First-principles data

wurtzite gallium nitride in P63mc, hexagonal, manganese dopant on a gallium site adjacent to a boron dopant on a gallium site, charge 0, spin 2, about C1 symmetry, nucleus: Ga with 4 N at 1.93 to 1.96 Å, 3.28 Å from the atom with the most spin; DD-PBE0 on HSE06 geometries (remark: the isotropic part lacks core polarization); A_iso(⁶⁹Ga) 14.7 MHz; dipolar hyperfine coupling T(⁶⁹Ga) (A∥ = A_iso + 2T) 1.01 MHz